First-principles data

1T-Gd2CBr2 | r²SCAN+rVV10 | theoretical band gap 0.54 eV